{"compound": "Sc2Cu4AlGa5", "space_group": "Cmmm", "method": "optB86b-vdW", "remark": "doubtful: it includes the strain energy of another functional's geometry", "energy of formation [eV/atom]": -0.29}
{"compound": "Ag7Sn", "space_group": "Fm-3m", "system": "neutral Sn vacancy, 32-atom cell, Sn-rich", "method": "DFT-LDA", "remark": "doubtful: it includes the strain energy of another functional's geometry", "defect formation energy [eV]": 2.00}
{"compound": "NaNiO2 (010)", "space_group": "Pmmn", "system": "6.8 Å film", "method": "HSE06 hybrid DFT", "remark": "doubtful: the run may have ended in a false, metastable or unconverged electronic or spin state", "electron affinity [eV]": 4.61}
{"compound": "Ba3LaO4", "space_group": "C2/m", "method": "r2SCAN meta-GGA", "volume [Å³/atom]": 19.9}
{"compound": "FrNbF6", "space_group": "R-3", "method": "r2SCAN meta-GGA", "remark": "doubtful", "hole mass (harmonic mean over directions) [m_e]": 6.117}
{"compound": "HfNiGe", "space_group": "Pnma", "method": "PET-OMat-S (machine-learned potential)", "energy of formation [eV/atom]": -0.72}
{"compound": "Co3Cu4", "space_group": "R3m", "method": "MEAM (force field)", "volume [Å³/atom]": 11.6}
{"compound": "Sc3Ru2Ir", "space_group": "P4/mmm", "system": "neutral vacant ruthenium site, 24-atom cell", "method": "DFT (PBEsol)", "density of states within about 0.4 eV of the Fermi level [states/eV per atom]": 0.581}